Simulation summary

| Crystal | System | Theory | Shortest bond from adsorbate S to surface W [Å] |
|---|---|---|---|
| atomic S adsorbed on bare W(110) | coverage 0.88 per nm² | rev-vdW-DF2 | 2.40 |